Simulation summary

We ran r2SCAN on an In atom (bonded to 6 O; 3.80 Å from the defect) at an O vacancy holding one H (charge -1; as H on metal; the missing O was bonded to 3 In; nearest metals In at 2.1 Å, In at 2.2 Å, In at 2.3 Å, Zn at 3.1 Å and Zn at 3.2 Å) in amorphous In-Zn oxide (In:Zn = 1:1) (remark: not checked against measurements; a learned potential made the glass; it may ionize in a larger cell; metals trap two of the electrons, and in HSE06 such forms are almost never as stable as charge +1; without the cell's charged background, about 0.2 eV higher per unit of positive charge; with the core hole its sign may differ) and found that its initial-state In 1s binding energy relative to the average for indium in the defect-free film is -0.41 eV and its ΔE_B(In 1s, initial state) with respect to the same site in the defect-free cell is -0.07 eV.